HgPdBr6 [C2/m] by r2SCAN+rVV10 => theoretical minimum direct energy gap 0.61 eV, theoretical SOC-corrected band gap 0.49 eV
I₂BrCl [Cmc2₁, No. 36] by r2SCAN+rVV10 => average atomic basin volume of iodine from Bader analysis 39.4 Å^3, average atomic basin volume of bromine from Bader analysis 36.1 Å^3, average atomic basin volume of chlorine from Bader analysis 33.0 Å^3
LaNi₄ZnGa₂ [R-3m, No. 166] by DFT (r2SCAN) => reflectance at 450 nm 51 %, reflectance at 550 nm 60 %, reflectance at 633 nm 63 %, reflectance at 650 nm 63 %
Li₂VO₂(PO₄) [Pna2₁, No. 33] by r2SCAN shifted to the HSE06 gap => long-wavelength refractive index 1.87, high-frequency relative permittivity 3.51, n(589 nm) 1.91, long-wavelength birefringence 0.064, 589 nm birefringence 0.071, ν_d 30
Na₃MnRh₂S₆ [C2/m, No. 12] by DFT (r2SCAN) => magnetic moment per atom 0.0 μB/atom
EuDy₂S₄ [Pnma, No. 62] by DFT (r2SCAN) => first-neighbor distance r(Dy–S) 2.67 Å, first-neighbor distance r(Eu–S) 3.04 Å
VCo5Ga2 [I4/mmm] by DFT (r2SCAN) => bulk modulus K 175 GPa
Cr₂MnRu [Pmmm, No. 47] by DFT (r2SCAN) => mean Bader effective charge Q_B of Cr 0.37 e, mean Bader effective charge Q_B of Mn 0.37 e, mean Bader effective charge Q_B of Ru -1.11 e
SrCu₂Ag [R3m, No. 160] by DFT (r2SCAN) => ΔH_f -0.1 eV/atom
CaNiAs [I4₁md, No. 109] by DFT (r2SCAN) => average atomic basin volume of calcium from Bader analysis 13.4 Å^3, average atomic basin volume of nickel from Bader analysis 17.9 Å^3, average atomic basin volume of arsenic from Bader analysis 25.7 Å^3
SrMgPd₂Ge₂ [P-3m1, No. 164] by DFT (r2SCAN) => L* (CIELAB colour) 83, colour parameter a* -4, CIELAB b* 39, C* (CIELAB color) 39
Ni₂RhSe₄ [Imma, No. 74] by DFT (r2SCAN) => μ_0M_s 0.015 T, spin polarisation at the Fermi level -6 %
RbNa₂BO₃ [Pmmn, No. 59] by r2SCAN shifted to the HSE06 gap => index of refraction for a-polarized light (589 nm) 1.59, index of refraction along b at a wavelength of 589 nm 1.57, refractive index at 589 nm for light polarized along c 1.61
Sc₂HgTl [Fm-3m, No. 225] by DFT (r2SCAN) => absorptive part of the interband relative permittivity at 3 eV 12, absorptive part of the interband relative permittivity at 5 eV 13
Fe₂PtCu [P4/mmm, No. 123] by DFT (r2SCAN) => average atomic basin volume of iron from Bader analysis 10.8 Å^3, average atomic basin volume of platinum from Bader analysis 18.6 Å^3, average atomic basin volume of copper from Bader analysis 11.2 Å^3
C₁₆H₁₁CdIN₂O [P-1, No. 2] by r2SCAN+rVV10 => elastic tensor component C24 -0.9 GPa, elastic tensor component C25 -2.4 GPa, elastic tensor component C26 1.2 GPa, elastic tensor component C34 -7.4 GPa, elastic tensor component C35 2.0 GPa, elastic tensor component C36 -0.6 GPa